DFT results

## AgBiTi2O6 (space group R3, rhombohedral)
HSE06 with spin-orbit coupling results
proportion of Rashba-type spin texture at the VB edge calculated with HSE06: 79 %

## CsSnTeF (space group P4mm)
HSE06 with spin-orbit coupling results
proportion of Rashba-type spin texture at the VB edge calculated with HSE06: 46 %